DFT results

When Ga on P's site in zinc-blende GaP (space group F-43m) (charge +1, spin 3/2, about Td symmetry, nucleus: P with 4 Ga at 2.34 to 2.37 Å, 3.88 Å from the atom with the most spin, mean of 12 alike) is calculated with HSE06 (remark: the ground state is unsure; the isotropic part lacks core polarization), the isotropic component of the phosphorus-31 hyperfine tensor is 16.5 MHz and the ³¹P dipolar HFC A_dip (A∥ = A_iso + 2A_dip) is 7.07 MHz.